Simulation summary

Calculations on H at an interstitial site (H_i) in cubic titanium nitride (No. 225) (ground-state configuration, H adjacent to 4 Ti and 4 N) with r2SCAN yield a shortest H-Ti interatomic distance of 1.80 Å, a shortest H-N interatomic distance of 1.96 Å and a H offset from the nearest ideal N position of 1.84 Å.

With r2SCAN, we obtain for the V_Ti–H complex in cubic titanium carbide (No. 225) (H with 5 Ti in its coordination shell, host C pushed out of the lattice sites) a shortest H-Ti interatomic distance of 1.99 Å, an off-center displacement of H from the vacancy at the nearest ideal C site of 0.28 Å and a H displacement from the center of the nearest Ti vacancy of 2.4 Å.